First-principles data

transition-state theory on rev-vdW-DF2//r2SCAN+rVV10 run on amorphous Si3N4 surface with 4.3 NH2 nm⁻² and 4.3 NH nm⁻², reaction N-H* + MoO2Cl2 → N-MoO2Cl* + HCl at a full inhibitor layer of phenol (bound by phenol → C6H5O* + H*; 1.7 per nm²), less one molecule per cell,, 1.16 nm² slab cell, gas phase at 10 Pa (remark: not checked against measurements; its edge-sharing tetrahedra may be unusually reactive; one patch of a glass that a learned potential made; the slab has a lower form; with estimated vibrations) finished: Arrhenius activation energy of the reaction from the adsorbed state (400 °C) = 0.93 eV, log10 of the rate constant of the reaction from the adsorbed state in s⁻¹ (400 °C) = 6.3, log10 of the reaction probability per collision (400 °C) = -3.3
r2SCAN+rVV10 run on orthorhombic (Pca2_1) ZrO2(001) ferroelectric capacitor with Mo(110) electrodes at zero bias, 8 cation planes thick, bcc Mo strained to fit the film, abrupt single-domain model, polarization counted from cubic fluorite, at the interface that the polarization points away from (remark: not checked against measurements) finished: areal density of contacts from the film's O to the electrode's Mo = 18.8 per nm², shortest length of contacts from the film's O to the electrode's Mo = 2.06 Å, mean length of contacts from the film's O to the electrode's Mo = 2.18 Å, areal density of contacts from the film's Zr to the electrode's Mo = 26.3 per nm², shortest length of contacts from the film's Zr to the electrode's Mo = 2.93 Å, mean length of contacts from the film's Zr to the electrode's Mo = 3.41 Å
rev-vdW-DF2 run on the reaction CH2CHC(O)CHCHCHC* + O* → CH2CHC(O)CHCCHC* + OH* on Rh(111) finished: C-H distance in the transition state (breaking bond) = 1.61 Å, H-O distance in the transition state (forming bond) = 1.09 Å, magnitude of the transition state's imaginary frequency (rigid slab) = 642 cm-1, net Bader charge on the adsorbate in the transition state = -1.37 e, zero-point correction to the forward barrier = -0.17 eV
rev-vdW-DF2 run on bare Ru(0001) substrate, ordered monolayer of the amine C6H7N (R-NH2 → RNH2*, R = phenyl), 2-molecule cell, 3.97 molecules/nm² (remark: this kind of calculation missed its lab check) finished: monolayer thickness (from the uncoated surface's top atom to the molecules', not counting H) = 5.3 Å
DFT-PBEsol run on W, vacancy-assisted diffusion of substitutional Ru on W sites, path: the lowest for long-range travel (remark: this method missed its lab check) finished: migration volume (positive if pressure raises the barrier) = 0.3 Å³, slope of the migration barrier with tensile biaxial strain in the (110) plane (minimum over orientations) = -82 meV/%, slope of the migration barrier with tensile biaxial strain in the (110) plane (maximum over orientations) = 42 meV/%, slope of the migration barrier with tensile strain under uniaxial stress along [100] (minimum over orientations) = -21 meV/%, slope of the migration barrier with tensile strain under uniaxial stress along [100] (maximum over orientations) = 7 meV/%
RPBE//r2SCAN+rVV10 run on glassy AlOF, reaction Al(NMe2)2* + F* → Al vacancy + AlF(NMe2)2(g) at a top Al atom (originally bonded to 4 F and 2 O), restructured surface, 1.39 nm² supercell (remark: not checked against measurements; one site of one small amorphous model) finished: desorption energy of the etch product = 2.46 eV
optB88-vdW//rev-vdW-DF2 run on SiF2 adsorbed on Mo(111) (remark: the same calculation in rev-vdW-DF2 missed its lab check on binding energies) finished: harmonic free energy of adsorption at 10 Pa (200 °C) = -1.58 eV, harmonic free energy of adsorption at 10 Pa (300 °C) = -1.32 eV, harmonic free energy of adsorption at 10 Pa (400 °C) = -1.06 eV
ωB97M-V//ωB97X-D3(BJ) run on gaseous CoBr(CO)2⁺, cation of: bromodicarbonylcobalt finished: ground-state spin multiplicity = 4
PBE0-D3(BJ)//ωB97X-D3(BJ) run on dissociative electron capture by gaseous Si(O)H to give SiH⁻ and atomic oxygen (remark: not checked against measurements) finished: thermochemical threshold energy at 0 K = 4.55 eV
HSE06 (partly with r2SCAN force constants) + T-matrix and Boltzmann transport run on GaAs, Mo-for-Ga substitution, defect density 1e20 cm-3, +1 charge state, 2 unpaired spins, electron-phonon scattering not included (remark: the same calculation in r2SCAN missed its lab check on dopants that give free carriers; the defect's scattering is probably a little low; leaves out scattering by the defect's spin or reorientation; from a small supercell, whose images affect the defect strongly) finished: lattice thermal conductivity at 300 K (with only the defect's force-constant change) = 34.7 W/(m K)
scalar-relativistic LDA run on an isolated pair of neutral Mg and Sn atoms, lowest electronic state found, classical scattering by the repulsive part of the potential, by centre-of-mass energy (remark: not checked against measurements) finished: momentum-transfer cross section (at 100 eV) = 3.72 Å², momentum-transfer cross section (at 300 eV) = 2.25 Å², momentum-transfer cross section (at 1000 eV) = 1.11 Å², momentum-transfer cross section (at 3000 eV) = 0.528 Å²
harmonic transition-state theory on RPBE//rev-vdW-DF2 run on CH3C(O)NC(ads) → CH2C(O)NC(ads) + H(ads) on the Ni(111) surface finished: log10 of the forward rate constant in s⁻¹ (200 °C) = -6.3, log10 of the forward rate constant in s⁻¹ (300 °C) = -3.1, log10 of the forward rate constant in s⁻¹ (400 °C) = -0.8, log10 of the backward rate constant in s⁻¹ (300 °C, per site at unit coverages) = 7.9
r2SCAN with spin–orbit coupling run on B2 RhSc, r2SCAN-relaxed structure finished: product ρλ of resistivity and mean free path (constant mean free path) = 17.9 ×10⁻¹⁶ Ω m²
HSE06 ΔSCF run on Al2SiO5/GaN(0001) stack, Si atom (bonded to 4 O at 1.60 to 2.13 Å and 1 N at 1.89 Å; 1.1 Å into the amorphous Al2SiO5 from the interface at the N face (000-1) of GaN) in a stack (remark: atoms' shifts narrowly missed their lab check; one small model of the interface; the frozen core made Si's shifts 12% too large in test molecules) finished: core-level Si 2p binding-energy shift (relative to the mean line inside the amorphous Al2SiO5) = 0.02 eV
RPBE ΔSCF on r2SCAN+rVV10 geometries run on adsorbate-free Al(111), Cl atom (in Cl3Si; bonded to Si, and to Al of the surface) of reacted SiCl4 (split into Cl3Si (on Al) and Cl (on Al)), at a coverage of 0.91/nm² (remark: not checked against measurements; other products may be lower) finished: core-level Cl 2p3/2 binding-energy shift (relative to Cl bonded to Si in gaseous SiCl4, after adding the adsorbate-free surface's work function) = -3.27 eV
PBEsol ΔSCF on HSE06 geometries run on SiO2-on-Si3N4 structure, Si atom (bonded to 1 O at 1.65 Å and 3 N at 1.65 to 1.75 Å; 1.6 Å from the defect's centre; 0.3 Å into the amorphous SiO2 from the interface) at an O vacancy (charge 0; 1.4 Å into the amorphous SiO2 from the interface) in a stack (remark: atoms' shifts narrowly missed their lab check; one small model of the interface; atoms move off their sites; the frozen core made Si's shifts 12% too large in test molecules) finished: core-level Si 2p binding-energy shift (relative to the same atom without the defect) = -0.95 eV, initial-state part of the Si 2p shift (relative to the same atom without the defect) = -0.82 eV, final-state (screening) part of the Si 2p shift (relative to the same atom without the defect) = -0.13 eV
scalar-relativistic r2SCAN run on two-atom system of uncharged V and Ga in free space, head-on impact, CM-frame energies, lowest electronic state obtained (remark: not checked against measurements) finished: distance of closest approach (at 300 eV) = 0.745 Å, distance of closest approach (at 1000 eV) = 0.528 Å, distance of closest approach (at 3000 eV) = 0.3696 Å
HSE06 on r2SCAN geometries run on amorphous In-Ga-Zn-O (In:Ga:Zn = 5:1:3), O atom (bonded to 2 In and 2 Zn at 1.96 to 2.28 Å), quenched sample no. 3, free of defects (remark: such values missed their lab check; a learned potential made the glass; the sign means little, as η is near 1) finished: quadrupole coupling C_Q of ¹⁷O = 1.70 MHz
DD-RSH-CAM run on Al7BN8 [Cm], Ti-for-Al substitution, ordered alloy, Wyckoff position 4b, coordinated by 4 N at an average distance of 1.90 Å (remark: less sure for a partly filled d or f shell; this method missed its lab check) finished: transition level above valence band (+1/0) = 3.51 eV, transition level below conduction band (+1/0) = 2.40 eV, transition level above valence band (0/-1) = 4.98 eV, transition level below conduction band (0/-1) = 0.93 eV
transition-state theory on ωB97M-V//r2SCAN+rVV10 with a CCSD(T) cluster correction run on α-cristobalite SiO2(101) with 4.9 single silanols per nm², etch step (*O)3Si(OH) + HF(g) → (*O)2SiF(OH) + *OH (HF breaking the Si-O back bond, with a neighbouring group of the surface as the proton's relay), 1.63 nm² cell (remark: r2SCAN+rVV10 missed its lab check on barriers; a lower path may exist) finished: log10 of the rate of crossing the barrier in s⁻¹ (from the gas at 1 Torr, per free site, 25 °C) = -25.8, log10 of the rate of crossing the barrier in s⁻¹ (from the gas at 1 Torr, per free site, 250 °C) = -14.0, log10 of the rate of crossing the barrier in s⁻¹ (from the gas at 1 Torr, per free site, 600 °C) = -7.7, log10 of the rate constant of crossing the barrier in s⁻¹ (from the adsorbed state, 25 °C) = -25.2, log10 of the rate constant of crossing the barrier in s⁻¹ (from the adsorbed state, 250 °C) = -9.2, log10 of the rate constant of crossing the barrier in s⁻¹ (from the adsorbed state, 600 °C) = -0.8
r2SCAN-D4//ωB97X-D3(BJ) run on CFBrCF + F⁻ channel of DEA to gaseous C2F3Br, parent molecule: bromotrifluoroethylene (remark: not checked against measurements) finished: thermochemical threshold energy at 0 K = 1.98 eV
DD-r2SCAN run on InGaZnO4 [P2/m], vacancy of O, with its cations ordered, in its lowest form at each charge (remark: not checked against measurements) finished: relaxation volume (charge +2, Fermi level at the valence band top) = 7.3 Å³, relaxation volume (charge +2, Fermi level at the conduction band bottom) = 14.7 Å³, slope of the formation energy with tensile biaxial strain in the (001) plane (charge +2, Fermi level at the valence band top) = 97 meV/%, slope of the formation energy with tensile strain under uniaxial stress along [100] (charge +2, Fermi level at the valence band top) = -8 meV/%
DFT-PBEsol run on CoSi2 [Fm-3m], randomly placed Si vacancies, 2.9 per 100 lattice sites, or 4% of the Si sites finished: typical distance from Co to the nearest Co = 3.67 Å, typical distance from Co to the nearest Si = 2.28 Å, typical distance from Si to the nearest Si = 2.59 Å
scalar-relativistic PBE0 run on two-atom system of uncharged Mg and Ta in free space, head-on impact, CM-frame energies, lowest electronic state obtained (remark: not checked against measurements) finished: distance of closest approach (at 300 eV) = 0.759 Å, distance of closest approach (at 1000 eV) = 0.538 Å, distance of closest approach (at 3000 eV) = 0.3711 Å
LAK on r2SCAN geometries run on a-InZnO (In:Zn = 5:1), In atom (neighbours O at 2.09, 2.13, 2.14, 2.20, 2.26 and 2.47 Å; nearest metal In at 3.01 Å; 3.71 Å from the defect) at interstitial H (charge 0; as H on metal; nearest metals In at 2.0 Å, In at 2.1 Å, Zn at 3.1 Å, In at 3.2 Å and In at 3.5 Å) (remark: a learned potential made the glass; the structure isn't a minimum in HSE06; the isotropic part lacks core polarization; this form is never the stable one in HSE06) finished: isotropic ¹¹⁵In hyperfine coupling = -87.5 MHz, principal ¹¹⁵In hyperfine value (smallest in size) = -86.0 MHz, principal ¹¹⁵In hyperfine value (middle in size) = -87.8 MHz, principal ¹¹⁵In hyperfine value (largest in size) = -88.9 MHz
ωB97M-V//ωB97X-D3(BJ) run on reaction C2HCl3(g) → CCl2(g) + CHCl(g), parent molecule: trichloroethylene (remark: not checked against measurements; a ground state's spin is unsure) finished: bond dissociation energy at 0 K = 5.69 eV
a collision-limit estimate on r2SCAN-D4//PBE0-D3(BJ) run on the gas-phase reaction PH2(tBu) → PH2 + tBu (remark: not checked against measurements) finished: log10 of an upper bound on the high-pressure rate constant in s⁻¹ (200 °C) = -7.1, log10 of an upper bound on the high-pressure rate constant in s⁻¹ (300 °C) = -2.6, log10 of an upper bound on the high-pressure rate constant in s⁻¹ (400 °C) = 0.6
DFT (r2SCAN) run on amorphous In-Ga-Zn-O (In:Ga:Zn = 1:3:2), Ga atom (neighbours O at 1.83, 1.88 and 1.89 Å; H at 1.58 Å; nearest metal Ga at 2.99 Å; 1.58 Å from the defect) at an O vacancy holding two H (charge 0; as two H on metals; the missing O was bonded to 2 Ga and 1 Zn; nearest metals Ga at 1.7 Å, Zn at 2.0 Å, Ga at 2.0 Å, Ga at 3.1 Å and In at 3.4 Å) (remark: not checked against measurements; a learned potential made the glass; with the core hole its sign may differ) finished: initial-state Ga 1s binding-energy shift (relative to its element's mean in the defect-free film) = 0.01 eV, initial-state Ga 1s binding-energy shift (relative to the same atom without the defect) = 0.11 eV
DFT (r2SCAN) run on α-Al2O3 [R-3c], Ir on Al's site, in its lowest form at each charge (remark: not checked against measurements) finished: relaxation volume (charge 0) = 7.0 Å³, slope of the formation energy with tensile biaxial strain in the (001) plane (charge 0) = -183 meV/%, slope of the formation energy with tensile strain under uniaxial stress along [100] (charge 0) = -65 meV/%
r2SCAN + Boltzmann transport run on Pd3Ca2Ge [R-3m] (remark: this method missed its lab check) finished: electron mean free path at 295 K, as ρλ over the phonon-limited resistivity (along a) = 15.6 nm, electron mean free path at 295 K, as ρλ over the phonon-limited resistivity (along c) = 15.7 nm, current-weighted electron mean free path at 295 K (along a) = 17.0 nm, current-weighted electron mean free path at 295 K (along c) = 16.9 nm
TASK on r2SCAN geometries run on β polymorph of Ga2O3 (C2/m) with 6.3×10²⁰ tin atoms per cm³ in place of 1.67% of its gallium atoms, neutral dopant in a periodic supercell, site coordinated by 6 O, undoped r2SCAN lattice parameters, C_s site symmetry, without SOC (remark: not checked against measurements) finished: shift of the valence band edge on doping (aligned at the host's cores) = -0.026 eV, spectral weight kept by the valence band edge = 98 %, share of the valence band edge on Sn = 0.0 %, shift of the conduction band edge on doping (aligned at the host's cores) = -0.100 eV, spectral weight kept by the conduction band edge = 98 %, share of the conduction band edge on Sn = 2.8 %
DFT (r2SCAN) run on O vacancy with added H near the amorphous Al2O3/amorphous In3GaZn2O8 interface, a-Al2O3 side of interface 1, d = 5.2 Å (remark: one site in one model; a nearby site is lower; a lower state of another sort isn't counted; a lower structure may be missing; the passivant doesn't stay bonded at the defect; includes a wider rearrangement of the stack; not checked against measurements) finished: binding energy (positive if bound) relative to interstitial H 5.8 Å into the amorphous Al2O3 (Fermi level at the VBM of amorphous In3GaZn2O8) = 0.98 eV, binding energy (positive if bound) relative to interstitial H 5.8 Å into the amorphous Al2O3 (Fermi level at the CBM of amorphous In3GaZn2O8) = 0.98 eV